{"formula": "aqueous conversion of [Zn(SO4)(OH)(H2O)4]⁻ (octahedral, singlet, ligand bound by 1 sulfuryl O) to [Zn(SO4)(OH)(H2O)3]⁻ (trigonal bipyramidal, singlet, ligand bound by 1 sulfuryl O)", "case": "balanced by liquid water; ligand, in any protonation state: sulfate", "xc": "LC-ωPBE-D3(BJ)/SMD//B3LYP-D4 with no outer waters", "remark": "not checked against measurements", "standard Gibbs free energy change at 25 °C [kJ mol⁻¹]": -16.2}
{"formula": "aqueous conversion of [Ta(SO3)(OH)3(H2O)] (octahedral, singlet, ligand bound by 2 O) to [Ta(HSO3)(OH)4(H2O)] (octahedral, singlet, ligand bound by 1 O, protonated at O)", "case": "balanced by liquid water; ligand, in any protonation state: sulfite", "xc": "ωB97M-V/SMD//B3LYP-D4 with 12 explicit outer waters and a learned potential's vibrations", "remark": "not checked against measurements; unsure by about 10 kJ/mol", "standard Gibbs free energy change at 25 °C [kJ mol⁻¹]": 24.0}
{"formula": "aqueous conversion of [Ni(C5H10NO2S)(H2O)3]⁺ (octahedral, triplet, ligand bound by 1 amine N, 1 carboxyl O and 1 thioether S) to [Ni(C5H10NO2S)(H2O)4]⁺ (octahedral, triplet, ligand bound by 1 amine N and 1 thioether S)", "case": "balanced by liquid water; ligand, in any protonation state: L-methioninate", "xc": "r²SCAN-D4/SMD//B3LYP-D4 with no outer waters", "remark": "not checked against measurements", "standard Gibbs free energy change at 25 °C [kJ mol⁻¹]": 29.2}
{"formula": "aqueous conversion of [Ta(C3H7NO2)(OH)5] (octahedral, singlet, ligand bound by 1 carboxyl O, protonated at amine N) to [Ta(C3H6NO2)(OH)4] (octahedral, singlet, ligand bound by 1 amine N and 1 carboxyl O)", "case": "balanced by liquid water; ligand, in any protonation state: β-alaninate", "xc": "PBE0-D3(BJ)/SMD//B3LYP-D4 with no outer waters", "remark": "not checked against measurements", "standard Gibbs free energy change at 25 °C [kJ mol⁻¹]": -11.4}